Calculated properties

hafnium platinum selenide (Hf6PtSe2) [#189]
functional: HISS
calculated bandgap energy: 0.00 eV